Calculated properties

bare anatase TiO2(101), C atom (bonded to 3 H and Al; C-Al 1.95 Å) of intact adsorbed AlMe2Cl, coverage 0.86 per nm² by HSE06 ΔSCF on r2SCAN+rVV10 geometries (remark: not checked against measurements) -> core-level C 1s binding-energy shift (relative to C bonded to 3 H and Al in gaseous AlMe2Cl) -1.60 eV
amorphous InGaZnO4 with 6.9 OH per nm², C atom (in C6H16N2Zr; bonded to 2 H, N and C; one of 2 alike) of the adsorbed product of the step O-H* + O-Zr(NEtMe)3* → (O)2Zr(NEtMe)2* + HNEtMe (earlier: Zr(NEtMe)4 binds at O-H and loses NEtMe as HNEtMe), coverage 0.86 per nm² by PBEsol ΔSCF on r2SCAN+rVV10 geometries (remark: not checked against measurements; one small patch, and a learned potential made the glass; the surface is metastable, as it has a lower form; the product may have lower forms) -> core-level C 1s binding-energy shift (relative to C bonded to 2 H, N and C in gaseous Zr(NEtMe)4) -0.57 eV
(101) surface of α-cristobalite SiO2 with a single-silanol density of 4.9 nm⁻², C atom (in C5CrO5; bonded to O and Cr; C-O 1.15 Å, C-Cr 1.89 Å; one of 4 alike) of the adsorbed product of the step Cr(CO)6 → Cr(CO)5* + CO, adsorbed at an areal density of 0.61/nm² by HSE06 ΔSCF on r2SCAN+rVV10 geometries (remark: not checked against measurements; the product may have lower forms; less sure, as electrons probably drifted into a level that the hole pulls down) -> core-level C 1s binding-energy shift (relative to C bonded to O and Cr in gaseous Cr(CO)6) -1.18 eV
clean NiSi(010) (Pnma setting, b the shortest axis), C atom (bonded to H and 2 C) of intact adsorbed Ru(EtCp)2, adsorbed at an areal density of 0.44/nm² by PBEsol ΔSCF on r2SCAN+rVV10 geometries (remark: not checked against measurements; the thin slab distorts; the surface is metastable, as it has a lower form; partly dissociated, with a bond stretched by over 18%) -> core-level C 1s binding-energy shift (relative to C bonded to H, 2 C and Ru in gaseous Ru(EtCp)2, 1.43, 1.43 and 2.18 Å from its heavy neighbours, after adding the adsorbate-free surface's work function) -1.13 eV
surface-fluorinated (-111)-oriented monoclinic HfO2 (fluorine areal density 18.3 nm⁻²), C atom (bonded to 3 H and N; C-N 1.45 Å; one of 2 alike) of intact adsorbed Hf(NEtMe)4, adsorbed at an areal density of 0.76/nm² by PBEsol ΔSCF on r2SCAN+rVV10 geometries (remark: not checked against measurements; the surface is metastable, as it has a lower form; a bond of the surface opens) -> core-level C 1s binding-energy shift (relative to C bonded to 3 H and N in gaseous Hf(NEtMe)4, a mean over 4 such atoms) 1.12 eV
hydroxylated α-Al2O3(0001) surface with 15.3 bridging OH groups per nm², C atom (in a molecule with no bond to the surface; bonded to 3 H and C; one of 2 alike) of intact adsorbed acetylacetone (enol), adsorbed at an areal density of 0.73/nm² by r2SCAN ΔSCF on r2SCAN+rVV10 geometries (remark: not checked against measurements) -> core-level C 1s binding-energy shift (relative to C bonded to 3 H and C in gaseous Hacac, a mean over 2 such atoms) -1.24 eV, initial-state part of the C 1s shift (relative to C bonded to 3 H and C in gaseous Hacac, a mean over 2 such atoms) -0.34 eV, final-state (screening) part of the C 1s shift (relative to C bonded to 3 H and C in gaseous Hacac, a mean over 2 such atoms) -0.90 eV
bixbyite (Ia-3) Y2O3 with a hydroxylated (111) face carrying bridging OH at an areal density of 3.1 nm⁻², C atom (in C2H5Zn; bonded to 2 H, C and Zn) of the adsorbed product of the step O-H* + ZnEt2 → O-ZnEt* + C2H6, adsorbed at an areal density of 0.52/nm² by r2SCAN ΔSCF on r2SCAN+rVV10 geometries (remark: not checked against measurements; the product may have lower forms) -> core-level C 1s binding-energy shift (relative to C bonded to 2 H, C and Zn in gaseous ZnEt2) -1.42 eV, initial-state part of the C 1s shift (relative to C bonded to 2 H, C and Zn in gaseous ZnEt2) -0.45 eV, final-state (screening) part of the C 1s shift (relative to C bonded to 2 H, C and Zn in gaseous ZnEt2) -0.97 eV
bare (10-10) facet of hexagonal wurtzite ZnO, C atom (in C2H6Al; bonded to 3 H and Al) of the adsorbed product of the step AlMe3 → AlMe2* + Me*, adsorbed at an areal density of 0.75/nm² by HSE06 ΔSCF on r2SCAN+rVV10 geometries (remark: not checked against measurements; the product may have lower forms) -> core-level C 1s binding-energy shift (relative to C bonded to 3 H and Al in gaseous AlMe3) -0.77 eV
bare (100)-oriented silicon surface with asymmetric dimers in a primitive (2×2) pattern, C atom (bonded to 3 H and C; one of 2 alike) of intact adsorbed iPrOH, adsorbed at an areal density of 0.85/nm² by HSE06 ΔSCF on r2SCAN+rVV10 geometries (remark: not checked against measurements) -> core-level C 1s binding-energy shift (relative to C bonded to 3 H and C in gaseous iPrOH, a mean over 2 such atoms) -0.12 eV
hydroxylated monoclinic ZrO2(-111), with 4.5 bridging OH per nm², C atom (bonded to 3 C and Hf; one of 2 alike) of intact adsorbed Hf(MeCp)2Me(OMe), coverage 0.75 per nm² by r2SCAN ΔSCF on r2SCAN+rVV10 geometries (remark: not checked against measurements) -> core-level C 1s binding-energy shift (relative to C bonded to 3 C and Hf in gaseous Hf(MeCp)2Me(OMe)) -0.64 eV, initial-state part of the C 1s shift (relative to C bonded to 3 C and Hf in gaseous Hf(MeCp)2Me(OMe)) 0.34 eV, final-state (screening) part of the C 1s shift (relative to C bonded to 3 C and Hf in gaseous Hf(MeCp)2Me(OMe)) -0.98 eV
bare Si0.5Ge0.5(100), with buckled dimers (p(2×2)), C atom (bonded to H and 2 C; C-C 1.37 to 1.43 Å) of intact adsorbed Ru(EtCp)2, coverage 0.82 per nm² by r2SCAN ΔSCF on r2SCAN+rVV10 geometries (remark: not checked against measurements; one random arrangement of the alloy; partly dissociated, with a bond stretched by over 18%; less sure, as electrons probably drifted into a level that the hole pulls down) -> core-level C 1s binding-energy shift (relative to C bonded to H, 2 C and Ru in gaseous Ru(EtCp)2, 1.43, 1.43 and 2.18 Å from its heavy neighbours) -0.61 eV, final-state (screening) part of the C 1s shift (relative to C bonded to H, 2 C and Ru in gaseous Ru(EtCp)2, 1.43, 1.43 and 2.18 Å from its heavy neighbours) -1.40 eV
4H-SiC with a nitrided SiO2 dielectric on its polar faces, C atom (bonded to 1 H at 1.11 Å and 3 Si at 1.84 to 1.88 Å; bonded to the added H; 1.1 Å into the 4H-SiC from the interface at the C face (000-1) of 4H-SiC) at interstitial H (charge -1; 2.1 Å into the 4H-SiC from the interface at the C face (000-1) of 4H-SiC) in a stack by r2SCAN ΔSCF on HSE06 geometries (remark: atoms' shifts narrowly missed their lab check; one small model of the interface) -> core-level C 1s binding-energy shift (relative to the mean line inside the 4H-SiC without the defect) -0.50 eV
(110) surface of molybdenum with a 2×1 superstructure of oxygen in threefold hollows at half-monolayer coverage, C atom (bonded to 3 H and N; one of 4 alike) of intact adsorbed Hf(NEtMe)4, adsorbed at an areal density of 0.55/nm² by r2SCAN ΔSCF on r2SCAN+rVV10 geometries (remark: not checked against measurements; at best metastable, as a reacted form is lower) -> core-level C 1s binding-energy shift (relative to C bonded to 3 H and N in gaseous Hf(NEtMe)4, a mean over 4 such atoms, after adding the adsorbate-free surface's work function) -0.73 eV, initial-state part of the C 1s shift (relative to C bonded to 3 H and N in gaseous Hf(NEtMe)4, a mean over 4 such atoms, after adding the adsorbate-free surface's work function) 1.21 eV, final-state (screening) part of the C 1s shift (relative to C bonded to 3 H and N in gaseous Hf(NEtMe)4, a mean over 4 such atoms, after adding the adsorbate-free surface's work function) -1.94 eV
amorphous Si3N4 surface with F and NH densities of 4.3 and 4.3 nm⁻², respectively, C atom (bonded to 3 H and Al; one of 2 alike) of intact adsorbed AlMe2Cl, adsorbed at an areal density of 0.86/nm² by HSE06 ΔSCF on r2SCAN+rVV10 geometries (remark: not checked against measurements; one small patch, and a learned potential made the glass; the surface is metastable, as it has a lower form) -> core-level C 1s binding-energy shift (relative to C bonded to 3 H and Al in gaseous AlMe2Cl) -2.20 eV
clean Ir(111) surface, C atom (in CH3; bonded to 3 H, and to Ir of the surface) of the adsorbed product of the step AlMe2(OiPr) → AlMe(OiPr)* + Me*, adsorbed at an areal density of 0.98/nm² by PBEsol ΔSCF on r2SCAN+rVV10 geometries (remark: not checked against measurements; the product may have lower forms) -> core-level C 1s binding-energy shift (relative to C bonded to 3 H and Al in gaseous AlMe2(OiPr), after adding the adsorbate-free surface's work function) -1.21 eV
clean Ti(0001) surface, C atom (in C4MoO4; bonded to O and Mo, and to 3 Ti of the surface; one of 3 alike) of reacted Mo(CO)6 (split into C4MoO4 (on Ti), C (on Ti), O (on Ti) and CO (on Ti)), adsorbed at an areal density of 0.84/nm² by RPBE ΔSCF on r2SCAN+rVV10 geometries (remark: not checked against measurements; other products may be lower) -> core-level C 1s binding-energy shift (relative to C bonded to O and Mo in gaseous hexacarbonylmolybdenum, after adding the adsorbate-free surface's work function) -4.71 eV
bare zinc-blende ZnS(110), C atom (bonded to 3 H and C; one of 2 alike) of intact adsorbed acetylacetone (enol), adsorbed at an areal density of 0.82/nm² by HSE06 ΔSCF on r2SCAN+rVV10 geometries (remark: not checked against measurements) -> core-level C 1s binding-energy shift (relative to C bonded to 3 H and C in gaseous Hacac, a mean over 2 such atoms) 0.13 eV
clean Ru(0001) surface, C atom (bonded to 3 H and O) of intact adsorbed Hf(MeCp)2Me(OMe), adsorbed at an areal density of 0.63/nm² by r2SCAN ΔSCF on r2SCAN+rVV10 geometries (remark: not checked against measurements; partly dissociated, with a bond stretched by over 18%; at best metastable, as a reacted form is lower) -> core-level C 1s binding-energy shift (relative to C bonded to 3 H and O in gaseous Hf(MeCp)2Me(OMe), after adding the adsorbate-free surface's work function) -0.66 eV, initial-state part of the C 1s shift (relative to C bonded to 3 H and O in gaseous Hf(MeCp)2Me(OMe), after adding the adsorbate-free surface's work function) 1.74 eV, final-state (screening) part of the C 1s shift (relative to C bonded to 3 H and O in gaseous Hf(MeCp)2Me(OMe), after adding the adsorbate-free surface's work function) -2.40 eV
clean Al(111) surface, C atom (bonded to O and 2 C) of intact adsorbed hexafluoroacetylacetone (enol), adsorbed at an areal density of 0.91/nm² by RPBE ΔSCF on r2SCAN+rVV10 geometries (remark: not checked against measurements) -> core-level C 1s binding-energy shift (relative to C bonded to O and 2 C in gaseous Hhfac, 1.23, 1.43 and 1.54 Å from its heavy neighbours, after adding the adsorbate-free surface's work function) -4.21 eV
4H-silicon carbide, complex formed by a C antisite on the Si site and a F dopant on a C site, 4H polytype, charge -1, on the C site with 4 Si at 1.88 to 1.90 Å and the Si site with 4 C at 1.89 to 1.90 Å, atom: C with 3 C at 1.61 to 1.62 Å, part of the defect by PBEsol ΔSCF on r2SCAN geometries (remark: such values missed their lab check) -> core-level C 1s binding-energy shift (relative to the mean over C's sites in the perfect crystal) 0.82 eV
bare TiSi2 (001) substrate (C54 phase), C atom (in C6H18N3Ti; bonded to 3 H and N; 2.9 Å above the adsorbate-free surface's top heavy atom) of reacted TiCp(NMe2)3 (split into C6H18N3Ti (on Si and Ti) and C5H5 (on Ti)), adsorbed at an areal density of 0.64/nm² by r2SCAN ΔSCF on r2SCAN+rVV10 geometries (remark: not checked against measurements; the thin slab distorts; the surface is metastable, as it has a lower form; other products may be lower) -> core-level C 1s binding-energy shift (relative to C bonded to 3 H and N in gaseous TiCp(NMe2)3, after adding the adsorbate-free surface's work function) -0.88 eV, initial-state part of the C 1s shift (relative to C bonded to 3 H and N in gaseous TiCp(NMe2)3, after adding the adsorbate-free surface's work function) 1.39 eV, final-state (screening) part of the C 1s shift (relative to C bonded to 3 H and N in gaseous TiCp(NMe2)3, after adding the adsorbate-free surface's work function) -2.27 eV
clean W(110) surface, C atom (in C8H24N4Ta; bonded to 3 H and N; C-N 1.47 Å; one of 6 alike) of reacted Ta(NMe2)5 (split into C8H24N4Ta (on W) and C2H6N (on W)), adsorbed at an areal density of 0.88/nm² by RPBE ΔSCF on r2SCAN+rVV10 geometries (remark: not checked against measurements; other products may be lower) -> core-level C 1s binding-energy shift (relative to C bonded to 3 H and N in gaseous Ta(NMe2)5, after adding the adsorbate-free surface's work function) -0.62 eV
bare (100)-oriented germanium surface with asymmetric dimers in a primitive (2×2) pattern, C atom (bonded to 3 H and Al, and to Ge of the surface) of intact adsorbed AlMe3, adsorbed at an areal density of 0.78/nm² by r2SCAN ΔSCF on r2SCAN+rVV10 geometries (remark: not checked against measurements; at best metastable, as a reacted form is lower) -> core-level C 1s binding-energy shift (relative to C bonded to 3 H and Al in gaseous AlMe3) -0.13 eV, initial-state part of the C 1s shift (relative to C bonded to 3 H and Al in gaseous AlMe3) 2.42 eV, final-state (screening) part of the C 1s shift (relative to C bonded to 3 H and Al in gaseous AlMe3) -2.55 eV